a-HfO2 (6.7 OH/nm²), tetrakis(dimethylamido)hafnium adsorbed on a full inhibitor layer of (dimethylamino)trimethylsilane (bound by SiMe3(NMe2) + H* → SiC3H9* + C2H7N; 2.5 per nm²), 1.19 nm² periodic slab model | rev-vdW-DF2//r2SCAN+rVV10 (remark: not checked against measurements; one patch of a glass that a learned potential made) | E_ads of the molecule (negative = bound): -0.76 eV
Mo (110), bare, MoCl5 adsorbed on a full inhibitor layer of pentanenitrile (bound by BuCN → C5H8N* + ½ H2; 2.6 per nm²), 1.54 nm² periodic slab model | rev-vdW-DF2//r2SCAN+rVV10 (remark: not checked against measurements) | E_ads of the molecule (negative = bound): -1.72 eV
amorphous Al2O3 with 7.2 OH per nm², isopropoxodimethylaluminium adsorbed on a full inhibitor layer of acetylacetone (enol) (bound by Hacac + OH* → C5H7O2* + H2O; 3.6 per nm²), less one molecule per cell,, 1.11 nm² cell | optB88-vdW//r2SCAN+rVV10 (remark: not checked against measurements; a better pose may have been missed; one patch of a glass that a learned potential made; the slab has a lower form) | E_ads of the molecule (negative = bound): -1.44 eV
H-terminated Si(100)-(2×1), one H per surface dimer atom, PH3 adsorbed, 1.18 nm² periodic slab model | optB88-vdW//r2SCAN+rVV10 (remark: not checked against measurements) | E_ads of the molecule (negative = bound): -0.26 eV
W (110), bare, methoxo(methyl)bis(methylcyclopentadienyl)hafnium adsorbed on a full inhibitor layer of bis(dimethylamino)dimethylsilane (bound by SiMe2(NMe2)2 → SiC4H12N* + C2H6N*; 1.3 per nm²), 1.48 nm² periodic slab model | rev-vdW-DF2//r2SCAN+rVV10 (remark: not checked against measurements) | E_ads of the molecule (negative = bound): -0.67 eV
a-Si3N4 slab terminated by NH2 (4.3 nm⁻²) and NH (4.3 nm⁻²), ZrCl4 adsorbed, 1.16 nm² periodic slab model | rev-vdW-DF2//r2SCAN+rVV10 (remark: not checked against measurements; one patch of a glass that a learned potential made; the slab has a lower form) | E_ads of the molecule (negative = bound): -1.86 eV
a-SiO2 (4.1 OH/nm²), NH3 adsorbed on a full inhibitor layer of acetic acid (bound by AcOH + OH* → C2H3O2* + H2O; 3.4 per nm²), 1.45 nm² periodic slab model | HSE06-D3(BJ)//r2SCAN+rVV10 (remark: r2SCAN+rVV10 missed its lab check on layers' densities and losses; one patch of a glass that a learned potential made; the slab has a lower form) | E_ads of the molecule (negative = bound): -0.50 eV
bare Cu(111), tetrakis(ethylmethylamido)hafnium adsorbed on a full inhibitor layer of ethanol (bound by EtOH → C2H5O* + ½ H2; 4.7 per nm²), 1.48 nm² cell | rev-vdW-DF2//r2SCAN+rVV10 (remark: not checked against measurements) | E_ads of the molecule (negative = bound): -0.63 eV
a-TiO2 (4.1 OH/nm²), trimethoxy(propyl)silane adsorbed, 1.46 nm² periodic slab model | HSE06-D3(BJ)//r2SCAN+rVV10 (remark: not checked against measurements; one patch of a glass that a learned potential made) | E_ads of the molecule (negative = bound): -1.49 eV
bare Ru(0001), H2O adsorbed on a full inhibitor layer of benzaldehyde (bound by benzaldehyde → C7H5O* + ½ H2; 2.5 per nm²), 1.57 nm² cell | rev-vdW-DF2//r2SCAN+rVV10 (remark: r2SCAN+rVV10 missed its lab check on layers' densities and losses; includes a rearrangement of the surface) | E_ads of the molecule (negative = bound): -0.57 eV
Cu2O(100) with 5.6 bridging OH per nm² (a model of copper's native oxide), carrying the product of Mo(CO)6 → Mo(CO)5* + CO, H2 adsorbed, 1.43 nm² periodic slab model | r2SCAN+rVV10 (remark: not checked against measurements) | E_ads of the molecule (negative = bound): -0.09 eV
bare cubic TaN(100), distorted, butylphosphonic acid adsorbed, 1.54 nm² cell | r2SCAN+rVV10 (remark: not checked against measurements; a structure isn't fully relaxed; the adsorbed molecule has all but reacted; the ideal slab's distortion is peculiar to this cell) | E_ads of the molecule (negative = bound): -2.79 eV
hydroxylated monoclinic ZrO2(-111), with 4.5 bridging OH per nm², tetrakis(dimethylamido)hafnium adsorbed on a full inhibitor layer of butylphosphonic acid (bound by BuPO3H2 + OH* → PC4H10O3* + H2O; 4.5 per nm²), less one molecule per cell,, 1.33 nm² cell | optB88-vdW//r2SCAN+rVV10 (remark: not checked against measurements; the reference layer relaxed to a lower form) | E_ads of the molecule (negative = bound): -1.15 eV
a-WO3 with 4.1 OH/nm² (W native oxide model), butanethiol adsorbed, 1.46 nm² periodic slab model | ωB97M-V//r2SCAN+rVV10 (remark: not checked against measurements; one patch of a glass that a learned potential made) | E_ads of the molecule (negative = bound): -0.85 eV
Co (0001), bare, HfCl4 adsorbed on a full inhibitor layer of acetic acid (bound by AcOH → C2H3O2* + ½ H2; 6.8 per nm²), less one molecule per cell,, 1.47 nm² periodic slab model | optB88-vdW//r2SCAN+rVV10 (remark: not checked against measurements; the inhibitors move aside, over an unknown barrier) | E_ads of the molecule (negative = bound): -2.40 eV
bare TiN(100), TiI4 adsorbed, 1.16 nm² cell | r2SCAN+rVV10 (remark: not checked against measurements) | E_ads of the molecule (negative = bound): -4.49 eV